DFT results

DFT-r2SCAN run on Zr2Ti2NbN5 (Immm), +1.5% equibiaxial strain in (100) finished: longest distance from Zr to its first shell of neighbours = 2.304 Å, strain normal to the (100) plane = -1.063 %